## WS3 (No. 130), 2D sheet, 3 ML
HSE06@PBE results
calculated electronic band gap: 1.55 eV

## ScTaO4 (Pc), F substituting for O (site 4 of 4), 6.25% F
DFT (r2SCAN) results
calculated largest energy gap near the Fermi level: 3.394 eV
calculated HOMO-LUMO energy gap ΔEHL: 0.000 eV

## Hf2Sn2Te3SSe4 (No. 1)
DFT-PBEsol results
remark: doubtful: it includes the strain energy of another functional's geometry
enthalpy of mixing ΔH_mix from the C2 end members HfSnS2Se2 and HfSnTe2Se2: 2.203 meV/atom

## Ga2AlN3 (No. 44), (010) surface, t_film = 18.9 Å
PBE+D3(BJ) results
remark: doubtful: it includes the strain energy of another functional's geometry
E_surf: 2.30 J/m²